{"formula": "tetragonal ordered Sr0.5Ca0.5Cl2", "sg": "P4/nmm, no. 129", "case": "superlattice, 2/2 stacking", "xc": "r²SCAN", "remark": "doubtful", "average electron effective mass [m₀]": 0.88}
{"formula": "monoclinic HfTi2Fe2OsAl6", "sg": "Cm, no. 8", "xc": "PBEsol", "transverse wave speed c_T in a polycrystalline solid [km/s]": 2.869, "Θ_D (elastic) [K]": 397.9}
{"formula": "orthorhombic ordered HgS0.2Se0.6Te0.2", "sg": "Imm2, no. 44", "xc": "PBEsol", "volume [Å^3/atom]": 29}
{"formula": "AlGa2Ge", "sg": "P4/mmm", "xc": "PET-OMAD-S (machine-learned potential)", "wavenumber of the lowest-lying optical phonon at the Brillouin zone centre (negative if imaginary) [cm-1]": -40.55}